Calculations on the reaction Hf(NMe2)4 → C8H23HfN4* + H* (by C-H scission, on the surface's metal atoms; Hf(NMe2)4 = tetrakis(dimethylamido)hafnium) at a full inhibitor layer of aniline (bound by aniline → C6H6N* + ½ H2; 4.5 per nm²) on bare (100) face of TiN (1.78 nm² periodic slab, gas held at 10 Pa) with transition-state theory on r²SCAN+rVV10 (remark: not checked against measurements; from a constrained structure, not a true saddle; its electronic state is in doubt; with estimated vibrations) yield an Arrhenius activation energy of the reaction from the adsorbed state at 250 °C of 3.34 eV, a log10 of the attempt frequency for reaction from the adsorbed state in s⁻¹ at 250 °C of 7.8 and a decadic logarithm of the rate coefficient in s⁻¹ for reaction out of the adsorbed state at 250 °C of -24.3.
Calculations on the reaction Ru(chd)(CO)3 → Ru(chd)(CO)2* + CO* (Ru(chd)(CO)3 = tricarbonyl(1,3-cyclohexadiene)ruthenium) at a full inhibitor layer of acetylacetone (enol) (bound by Hacac → C5H7O2* + ½ H2; 2.5 per nm²) on clean (0001) facet of Ru (1.57 nm² periodic slab, gas held at 10 Pa) with transition-state theory on rev-vdW-DF2//r²SCAN+rVV10 (remark: not checked against measurements; from a constrained structure, not a true saddle; the inhibitors move aside, over an unknown barrier; the top may be a constrained point on the way into the layer; with estimated vibrations) yield an Arrhenius activation energy of the reaction from the adsorbed state at 250 °C of 1.44 eV, a decadic logarithm of the rate coefficient in s⁻¹ for reaction out of the adsorbed state at 250 °C of -1.8, a log10 of the backward rate constant (s⁻¹) at 250 °C of -8.8 and a log10 of the reaction probability at 250 °C of -14.5.
With transition-state theory on r²SCAN+rVV10, we obtain for the reaction N-H* + WF6 → N-WF5* + HF at a full inhibitor layer of acetic acid (bound by AcOH + NH2* → C2H3O2* + NH3; 4.3 per nm²) on amorphous Si3N4 with 4.3 NH2 and 4.3 NH per nm² (1.16 nm² cell, gas at 10 Pa) (remark: not checked against measurements; its edge-sharing tetrahedra may be unusually reactive; one patch of a glass that a learned potential made; the slab has a lower form; with estimated vibrations) an Arrhenius activation energy of the reaction from the adsorbed state at 400 °C of 1.00 eV, a log10 of the attempt frequency for reaction from the adsorbed state in s⁻¹ at 400 °C of 11.4, a decadic logarithm of the rate coefficient in s⁻¹ for reaction out of the adsorbed state at 400 °C of 3.9, a log10 of the backward rate constant (s⁻¹) at 400 °C of 3.0, an Arrhenius activation energy for desorption of the gaseous product at 400 °C of 0.48 eV and a log10(ν$_{des}$ / s⁻¹) of the gaseous product at 400 °C of 15.3.
Calculations on the reaction O-H* + Ru(EtCp)(dmpd) → O-Ru(EtCp)* + Hdmpd (Ru(EtCp)(dmpd) = (2,4-dimethylpentadienyl)(ethylcyclopentadienyl)ruthenium) at a full inhibitor layer of bis(dimethylamino)dimethylsilane (bound by SiMe2(NMe2)2 + H* → SiC4H12N* + C2H7N; 2.1 per nm²), less one molecule per cell, on amorphous SiO$_{2}$ surface with an OH density of 4.1 nm⁻² (1.45 nm² periodic slab, gas held at 10 Pa) with transition-state theory on ωB97M-V//r²SCAN+rVV10 (remark: not checked against measurements; from a constrained structure, not a true saddle; one patch of a glass that a learned potential made; the reference layer relaxed to a lower form; the slab has a lower form; with estimated vibrations) yield an Arrhenius activation energy of the reaction from the adsorbed state at 250 °C of 1.13 eV, a decadic logarithm of the rate coefficient in s⁻¹ for reaction out of the adsorbed state at 250 °C of 2.5, a log10 of the backward rate constant (s⁻¹) at 250 °C of 12.2 and a log10 of the reaction probability at 250 °C of -8.1.
With transition-state theory on r²SCAN+rVV10, we obtain for the reaction N-H* + SnCl4 → N-SnCl3* + HCl on a-Si$_{2}$N$_{2}$O with NH$_{2}$, OH and NH surface densities of 1.7, 3.4 and 3.4 nm⁻² (1.18 nm² periodic slab, gas held at 10 Pa) (remark: this method missed its lab check on sticking probabilities; a higher saddle may lie on the way; an upper limit; its edge-sharing tetrahedra may be unusually reactive; one patch of a glass that a learned potential made; the slab has a lower form) an Arrhenius activation energy of the reaction from the adsorbed state at 250 °C of 0.77 eV, a log10 of the attempt frequency for reaction from the adsorbed state in s⁻¹ at 250 °C of 13.1, a decadic logarithm of the rate coefficient in s⁻¹ for reaction out of the adsorbed state at 250 °C of 5.6 and a log10 of the reaction probability at 250 °C of -2.0.
Calculations on the reaction Mo(CO)6 → Mo(CO)5* + CO* at a full inhibitor layer of 2,2,6,6-tetramethyl-3,5-heptanedione (enol) (bound by Hthd → C11H19O2* + ½ H2; 1.3 per nm²) on clean (110) facet of W (1.48 nm² periodic slab, gas held at 10 Pa) with transition-state theory on optB88-vdW//r²SCAN+rVV10 (remark: not checked against measurements; from a constrained structure, not a true saddle; its electronic state is in doubt; the rate leaves out the wait in a deeper state, so may be far too fast; the top may be a constrained point on the way into the layer; with estimated vibrations) yield an Arrhenius activation energy of the reaction from the adsorbed state at 250 °C of 1.30 eV and a decadic logarithm of the rate coefficient in s⁻¹ for reaction out of the adsorbed state at 250 °C of -2.1.
Calculations on the reaction [C2H5O]* + Ru(EtCp)2 → EtCp* + [C2H5O]Ru(EtCp) (Ru(EtCp)2 = bis(ethylcyclopentadienyl)ruthenium) at a full inhibitor layer of ethanol (bound by EtOH + OH* → C2H5O* + H2O; 5.9 per nm²) on amorphous HfO2 with 6.7 OH per nm² (1.19 nm² cell, gas at 10 Pa) with transition-state theory on r²SCAN+rVV10 (remark: not checked against measurements; an inhibitor lifts off the surface, over an unknown barrier; from a constrained structure, not a true saddle; one patch of a glass that a learned potential made; with estimated vibrations) yield an Arrhenius activation energy of the reaction from the adsorbed state at 250 °C of 4.81 eV, a log10 of the attempt frequency for reaction from the adsorbed state in s⁻¹ at 250 °C of 12.5, a decadic logarithm of the rate coefficient in s⁻¹ for reaction out of the adsorbed state at 250 °C of -33.9 and a log10 of the reaction probability at 250 °C of -45.7.
Calculations on the reaction O-[C3H9Si]* + Ru(EtCp)2 → O-Ru(EtCp)* + [C3H9Si]EtCp (Ru(EtCp)2 = bis(ethylcyclopentadienyl)ruthenium) at a full inhibitor layer of (dimethylamino)trimethylsilane (bound by SiMe3(NMe2) + H* → SiC3H9* + C2H7N; 3.9 per nm²) on amorphous Ta2O5 with 4.7 OH per nm² (1.27 nm² cell, gas at 10 Pa) with transition-state theory on ωB97M-V//r²SCAN+rVV10 (remark: not checked against measurements; crowded by its periodic images; from a constrained structure, not a true saddle; one patch of a glass that a learned potential made; the slab has a lower form; with estimated vibrations) yield an Arrhenius activation energy of the reaction from the adsorbed state at 250 °C of 6.62 eV and a decadic logarithm of the rate coefficient in s⁻¹ for reaction out of the adsorbed state at 250 °C of -51.8.
Calculations on the reaction Hf(NMe2)4 → C8H23HfN4* + H* (by C-H scission; Hf(NMe2)4 = tetrakis(dimethylamido)hafnium) at a full inhibitor layer of trimethoxy(propyl)silane (bound by Si(nPr)(OMe)3 → SiC6H15O3* + ½ H2; 1.8 per nm²), less one molecule per cell, on bare Pt(111) (1.67 nm² cell, gas at 10 Pa) with transition-state theory on r²SCAN+rVV10 (remark: not checked against measurements; with estimated vibrations) yield an Arrhenius activation energy of the reaction from the adsorbed state at 250 °C of 0.87 eV, a log10 of the attempt frequency for reaction from the adsorbed state in s⁻¹ at 250 °C of 13.1, a decadic logarithm of the rate coefficient in s⁻¹ for reaction out of the adsorbed state at 250 °C of 4.7, a log10 of the backward rate constant (s⁻¹) at 250 °C of 4.0 and a log10 of the reaction probability at 250 °C of 0.0.
Calculations on the reaction [C2H5O]* + Hf(NMe2)4 → NMe2* + [C2H5O]Hf(NMe2)3 (Hf(NMe2)4 = tetrakis(dimethylamido)hafnium) at a full inhibitor layer of ethanol (bound by EtOH + OH* → C2H5O* + H2O; 5.4 per nm²) on amorphous Al$_{2}$O$_{3}$ surface with an OH density of 7.2 nm⁻² (1.11 nm² periodic slab, gas held at 10 Pa) with transition-state theory on r²SCAN+rVV10 (remark: not checked against measurements; from a constrained structure, not a true saddle; one patch of a glass that a learned potential made; the products lie above the transition state; the slab has a lower form; with estimated vibrations) yield an Arrhenius activation energy of the reaction from the adsorbed state at 250 °C of 1.10 eV, a log10 of the attempt frequency for reaction from the adsorbed state in s⁻¹ at 250 °C of 9.9, a decadic logarithm of the rate coefficient in s⁻¹ for reaction out of the adsorbed state at 250 °C of -0.7 and a log10 of the reaction probability at 250 °C of -13.0.
With transition-state theory on rev-vdW-DF2//r²SCAN+rVV10, we obtain for the reaction Ru(tmm)(CO)3 → Ru(tmm)(CO)2* + CO (Ru(tmm)(CO)3 = tricarbonyl(trimethylenemethane)ruthenium) on Cu$_{2}$O(100) surface bearing 5.6 bridging OH groups per nm², representing the native oxide of copper (1.43 nm² periodic slab, gas held at 10 Pa) (remark: this method missed its lab check on sticking probabilities; the saddle may be that of another motion) an Arrhenius activation energy of the reaction from the adsorbed state at 250 °C of 1.46 eV, a decadic logarithm of the rate coefficient in s⁻¹ for reaction out of the adsorbed state at 250 °C of -2.3, a log10 of the backward rate constant (s⁻¹) at 250 °C of 7.3 and a log10 of the reaction probability at 250 °C of -14.9.
Calculations on the reaction [C4H6O2]H* + RuO4 → [C4H6O2]ORuO2(OH)* at a full inhibitor layer of butanoic acid (bound by nPrCOOH → C4H7O2* + ½ H2; 6.1 per nm²) on clean (111) facet of Cu (1.48 nm² periodic slab, gas held at 10 Pa) with transition-state theory on r²SCAN+rVV10 (remark: not checked against measurements; an unconfirmed saddle; the adsorbed precursor is ionized, so this holds only at about one per cell; with estimated vibrations) yield an Arrhenius activation energy of the reaction from the adsorbed state at 250 °C of 1.26 eV, a log10 of the attempt frequency for reaction from the adsorbed state in s⁻¹ at 250 °C of 11.6 and a decadic logarithm of the rate coefficient in s⁻¹ for reaction out of the adsorbed state at 250 °C of -0.6.
With transition-state theory on rev-vdW-DF2//r²SCAN+rVV10, we obtain for the reaction ZnEt2 → ZnEt* + Et* (ZnEt2 = diethylzinc) at a full inhibitor layer of aniline (bound by aniline → C6H6N* + ½ H2; 2.6 per nm²), less one molecule per cell, on clean (110) facet of Mo (1.54 nm² periodic slab, gas held at 10 Pa) (remark: not checked against measurements; from a constrained structure, not a true saddle; with estimated vibrations) an Arrhenius activation energy of the reaction from the adsorbed state at 250 °C of 0.18 eV, a decadic logarithm of the rate coefficient in s⁻¹ for reaction out of the adsorbed state at 250 °C of 11.4, a log10 of the backward rate constant (s⁻¹) at 250 °C of 6.2 and a log10 of the reaction probability at 250 °C of 0.0.
Calculations on the reaction EtOH → OEt* + H* (by O-H scission, opening one of the surface's Si-Si bonds; EtOH = ethanol) on dimerized Si(100)-(2×1) surface saturated with one H atom per dimer atom (1.18 nm² periodic slab, gas held at 10 Pa) with transition-state theory on r²SCAN+rVV10 (remark: this method missed its lab check on sticking probabilities) yield an Arrhenius activation energy of the reaction from the adsorbed state at 250 °C of 1.11 eV, a log10 of the attempt frequency for reaction from the adsorbed state in s⁻¹ at 250 °C of 11.6, a decadic logarithm of the rate coefficient in s⁻¹ for reaction out of the adsorbed state at 250 °C of 1.0, a log10 of the backward rate constant (s⁻¹) at 250 °C of -4.6 and a log10 of the reaction probability at 250 °C of -12.3.
Calculations on the reaction O-H* + MoO2Cl2 → O-MoO2Cl* + HCl at a full inhibitor layer of (dimethylamino)trimethylsilane (bound by SiMe3(NMe2) + H* → SiC3H9* + C2H7N; 3.4 per nm²), less one molecule per cell, on amorphous TiO2 with 4.1 OH per nm² (1.46 nm² cell, gas at 10 Pa) with transition-state theory on HSE06-D3(BJ)//r²SCAN+rVV10 (remark: not checked against measurements; one patch of a glass that a learned potential made; with estimated vibrations) yield an Arrhenius activation energy of the reaction from the adsorbed state at 400 °C of 0.67 eV, a decadic logarithm of the rate coefficient in s⁻¹ for reaction out of the adsorbed state at 400 °C of 8.2, a log10 of the backward rate constant (s⁻¹) at 400 °C of 8.7 and a log10 of the reaction probability at 400 °C of -3.3.
With transition-state theory on ωB97M-V//r²SCAN+rVV10, we obtain for the reaction OH* + EtOH → OEt* + H2O (EtOH = ethanol) on amorphous WO$_{3}$ with 4.1 × 10¹⁴ OH/cm² (model of W native oxide) (1.46 nm² periodic slab, gas held at 10 Pa) (remark: r2SCAN+rVV10 missed its lab check on sticking probabilities; one patch of a glass that a learned potential made) an Arrhenius activation energy of the reaction from the adsorbed state at 250 °C of 1.33 eV, a decadic logarithm of the rate coefficient in s⁻¹ for reaction out of the adsorbed state at 250 °C of 0.2, a log10 of the backward rate constant (s⁻¹) at 250 °C of 8.5 and a log10 of the reaction probability at 250 °C of -10.3.